With PET-OMat-S (machine-learned potential), we obtain for trigonal Rb2LiCoCl6 (11-20) [P-3m1, no. 164] (10.3 Å thick film) a surface energy of 0.15 J/m2.
With r2SCAN+SOC, we obtain for trigonal Ca2Pd4InSn (10-10) [P-3m1, no. 164] (3.9 Å thick film) (remark: doubtful) a density of states within about 0.2 eV of the Fermi level of 0.632 states/eV per atom.